DFT results

## amorphous Hf2Si2O5N2, reaction Hf-O + HF → Hf-F + H-O of one molecule with one Hf-O bond, at one 2.04 Å bond picked for a low transition state, with the attacked Hf bonded to 2 N and 3 O, and the leaving O to 3 Hf at angles of 100° and 143° to the bond
r²SCAN+rVV10 results
remark: barely checked against measurements; a learned potential made the glass; probably about 0.2 eV too low, to judge by coupled cluster on molecules; the search is unsure in glasses with a metal; the attacked bond doesn't fully break
transition-state energy (relative to the free gas and the empty glass): -0.79 eV
activation barrier (from the molecule's lowest state beside the bond): 0.10 eV

## PH3 adsorbed on fluorinated α-Al2O3(0001), with 15.3 bridging F per nm², coverage 0.73 per nm², intact
r²SCAN+rVV10 results
deformation energy of the surface: 0.00 eV
deformation energy of the adsorbate: 0.00 eV
interaction energy of the deformed adsorbate and surface: -0.15 eV
nonlocal dispersion term of the adsorption energy: -0.11 eV
zero-point energy change on adsorption: 0.03 eV
highest harmonic wavenumber of the adsorbate: 2402 cm-1